Task: estimate the r2SCAN+rVV10 result for the reaction Si-F + HBr → Si-Br + HF of one molecule with one Si-F bond in amorphous Si₃₆F₈O₆₈ representing fluorosilicate glass (SiOF) with 7 at.% F (at one 1.58 Å bond picked for a low transition state, with the attacked Si bonded to 1 F and 3 O, and the leaving F to 1 Si, in the product) (remark: the glass is a bond-switching model).
Answer: Si(attacked)–Br(molecule) distance 2.18 Å